Simulation summary

Crystal, Symmetry, Method, Excess of the least direct gap over the band gap by HSE06 with spin-orbit coupling [eV], Narrowing of HSE06's band gap by spin-orbit coupling [eV]
Al5C3N, P63/mmc, HSE06 with spin-orbit coupling, 0.77, 0.00
LiInOF2, Pnma, HSE06 with spin-orbit coupling, 0.00, 0.00